Crystal  Symmetry  Method  Remark  Top optical phonon [cm-1]
RaMg2SeS2  Immm  PET-MAD-S 1.6 (machine-learned potential)  without LO-TO splitting  313